DFT results

crystal; space group; case; method; remark; result
trigonal Ni₂Sn₃; P3̄m1; -; PBEsol+DMFT; -; "largest lasting moment of a d shell in the paramagnet 0.056 μB; largest instantaneous moment of a d shell 0.947 μB; mass enhancement of the quasiparticles 1.174"
orthorhombic Mn₂CoPb₃; Cmmm; keeping the Mn₂CoSn₃ lattice; PBEsol+DMFT; -; "largest lasting moment of a d shell in the paramagnet 2.525 μB; largest instantaneous moment of a d shell 2.935 μB"
tetragonal SrRh₄P₃; P4/mmm; under +1.2% shear between [110] and [001]; PBEsol+DMFT; -; "largest lasting moment of a d shell in the paramagnet 0.037 μB; largest instantaneous moment of a d shell 1.199 μB; mass enhancement of the quasiparticles 1.061"
tetragonal CuNiPt₆; I4/mmm; -; PBEsol+DMFT; -; "largest lasting moment of a d shell in the paramagnet 0.353 μB; largest instantaneous moment of a d shell 1.081 μB; mass enhancement of the quasiparticles 1.179"
Zr2NbSb; P4/mmm; -; PBEsol+DMFT; -; "largest lasting moment of a d shell in the paramagnet 0.130 μB; largest instantaneous moment of a d shell 1.720 μB; mass enhancement of the quasiparticles 1.062"
Ni8As2P; C2/m; -; PBEsol+DMFT; -; "largest lasting moment of a d shell in the paramagnet 0.070 μB; largest instantaneous moment of a d shell 0.990 μB; mass enhancement of the quasiparticles 1.381"
trigonal Ca₃Ga₃Sn₂VO₁₄; P321; -; PBEsol+DMFT; -; "largest lasting moment of a d shell in the paramagnet 0.000 μB; largest instantaneous moment of a d shell 1.440 μB"
orthorhombic Co₂S; Cmcm; -; PBEsol+DMFT; -; "largest lasting moment of a d shell in the paramagnet 0.317 μB; largest instantaneous moment of a d shell 1.502 μB; mass enhancement of the quasiparticles 1.645"
chromium aluminium carbide MAX phase; -; -; PBEsol+DMFT; -; "largest lasting moment of a d shell in the paramagnet 0.331 μB; largest instantaneous moment of a d shell 1.927 μB; mass enhancement of the quasiparticles 1.341"
Ti2Fe; I4/mmm; -; PBEsol+DMFT; -; "largest lasting moment of a d shell in the paramagnet 0.230 μB; largest instantaneous moment of a d shell 1.676 μB; mass enhancement of the quasiparticles 1.256"
orthorhombic La₂MnO₄; Fmmm; -; PBEsol+DMFT; -; "largest lasting moment of a d shell in the paramagnet 4.597 μB; largest instantaneous moment of a d shell 4.643 μB"
CoNi2Ge; P4/mmm; -; PBEsol+DMFT; -; "largest lasting moment of a d shell in the paramagnet 0.491 μB; largest instantaneous moment of a d shell 1.466 μB; mass enhancement of the quasiparticles 1.722"
monoclinic Ti₂HfMoSe₈; Cm; -; PBEsol+DMFT; -; "largest lasting moment of a d shell in the paramagnet 0.399 μB; largest instantaneous moment of a d shell 1.824 μB; mass enhancement of the quasiparticles 1.207"
monoclinic Co₃PtCu₄; P2/m; -; PBEsol+DMFT; -; "largest lasting moment of a d shell in the paramagnet 1.291 μB; largest instantaneous moment of a d shell 1.759 μB; mass enhancement of the quasiparticles 3.690"
MnPt3; P4/mmm; +2.4% biaxial strain in the (001) plane, other dimensions held; PBEsol+DMFT; -; "largest lasting moment of a d shell in the paramagnet 3.742 μB; largest instantaneous moment of a d shell 3.875 μB"
monoclinic HfMoSe₃Te; Pm; -; PBEsol+DMFT; -; "largest lasting moment of a d shell in the paramagnet 1.782 μB; largest instantaneous moment of a d shell 2.405 μB"
perovskite LaNiO₃; R3̄c; -; PBEsol+DMFT; -; "largest lasting moment of a d shell in the paramagnet 0.549 μB; largest instantaneous moment of a d shell 1.345 μB; mass enhancement of the quasiparticles 2.653"
FeCoZn; P3m1; -; PBEsol+DMFT; -; "largest lasting moment of a d shell in the paramagnet 2.313 μB; largest instantaneous moment of a d shell 2.594 μB"
trigonal VMo₄S₄Se₆; P3m1; -; PBEsol+DMFT; -; "largest lasting moment of a d shell in the paramagnet 0.464 μB; largest instantaneous moment of a d shell 1.869 μB; mass enhancement of the quasiparticles 1.286"
NbHf2Te3SSe2; Cm; -; PBEsol+DMFT; -; "largest lasting moment of a d shell in the paramagnet 0.329 μB; largest instantaneous moment of a d shell 1.743 μB; mass enhancement of the quasiparticles 1.158"
LiMoPO; Pmma; +2.4% biaxial strain in the (100) plane; PBEsol+DMFT; -; "largest lasting moment of a d shell in the paramagnet 0.713 μB; largest instantaneous moment of a d shell 1.866 μB; mass enhancement of the quasiparticles 1.684"
monoclinic Zr₂V₂C₃; C2/m; -; PBEsol+DMFT; -; "largest lasting moment of a d shell in the paramagnet 0.101 μB; largest instantaneous moment of a d shell 1.738 μB; mass enhancement of the quasiparticles 1.118"
monoclinic HfZrMoN₂; Cm; -; PBEsol+DMFT; -; "largest lasting moment of a d shell in the paramagnet 0.108 μB; largest instantaneous moment of a d shell 1.725 μB; mass enhancement of the quasiparticles 1.074"
rhombohedral Ir₄Mn; R3̄m; -; PBEsol+DMFT; not the ground state; "largest lasting moment of a d shell in the paramagnet 3.275 μB; largest instantaneous moment of a d shell 3.517 μB"